When a (001) slab of monoclinic ZrO₂ (space group P2₁/c, #14) (5.2 Å thin film) is calculated with HSE06@PBE, the ionization potential is 8.30 eV.
We ran PET-OMat-S (machine-learned potential) on a (10-10) slab of hexagonal ReB₂ (5.0 Å thin film) and found that its surface energy is 2.96 J/m².
As measured, undoped NaF (NaCl structure, Fm-3m) has a band gap of 12.0 eV (approximate value). We ran HSE06@PBE on a Hg-for-Na substitution in rock salt NaF (sublattice concentration 1/16) (remark: doubtful) and found that its calculated widest gap near the Fermi level is 3.629 eV.
When a (100) slab of Zn₂MgO₃ (space group C2, #5) (9.7 Å thin film) is calculated with GGA-PBE, the ionization potential is 5.56 eV.
When a sheet of Zr₂HfSe₆ (space group C2/m, #12) (layer count 1) is calculated with HSE06@PBE, the calculated band gap is 1.22 eV.
We ran r2SCAN+rVV10 on a Sc-for-Ti substitution in TiSiC₂ (space group R3m, #160) (biaxially strained by -1% in the ordered crystal's own (0001) plane, 1 out of 16) and found that its substitution energy is 1.86 eV.
We ran GGA-PBEsol on a (10-10) slab of NbTa₂N₃ (space group P-62m, #189) (13.5 Å thin film) and found that its density of states within about 0.2 eV of the Fermi level is 0.404 states/eV per atom.
We ran PET-OMat-S (machine-learned potential) on Mn2Fe3Pt3Ni4 (space group Pm) and found that its energy of formation is -0.16 eV per atom.
We ran PET-OMAD-S+D3(BJ) (machine-learned potential) on ordered Zn₀.₂₅Cd₀.₇₅S (space group P-43m, #215) and found that its shear modulus (Hill average) is 19.93 GPa, its Young's modulus (Hill average) is 54.52 GPa, its energy of mixing from ZnS and CdS in the F-43m structure is 8.368 meV/atom, its Poisson's ratio (Hill average) is 0.368, its longitudinal speed of sound in a polycrystal is 4.417 km/s and its transverse speed of sound in a polycrystal is 2.021 km/s.
When a Mg-for-Sn substitution in rock salt SnSb (sublattice concentration 1/16) is calculated with optB88-vdW, the density of states within about 0.4 eV of the Fermi level is 0.496 states/eV per atom.
We ran GGA-PBEsol on a neutral Cu-on-Zn antisite in ZnCu (space group R-3m, #166) (32-atom supercell) and found that its density of states within about 0.4 eV of the Fermi level is 0.280 states/eV per atom.
We ran PET-MAD-S 1.6 (machine-learned potential) on a Cd-for-Na substitution (site 4 of 6) in WNa₃N₃ (space group Cc, #9) (sublattice concentration 1/12) and found that its substitution energy is 1.02 eV.